Calculated properties

formula; symmetry; method; remark; formation enthalpy [eV per atom]
rhombohedral RuGe; R-3m, no. 166; PET-OMAD-S (machine-learned potential); -; 0.11
cubic InB₃N₄; P-43m, no. 215; r2SCAN meta-GGA; -; -0.27
LaYS2; P4/mmm; r2SCAN meta-GGA; -; -2.33
tetragonal Cs₄TeSe; P4/mmm, no. 123; r2SCAN meta-GGA; -; -1.26
Pb3ZnS2Te2; R3m; HSE06 hybrid DFT; -; -0.41
InNbO3; R3m; MACE-MPA-0 (machine-learned potential); -; -2.08
tetragonal Mg₃ZnSe₄; I-42m, no. 121; HSE06 hybrid DFT; doubtful: it includes the strain energy of another functional's geometry; -1.27
BaSnF6; R-3; DFT (PBEsol); -; -3.10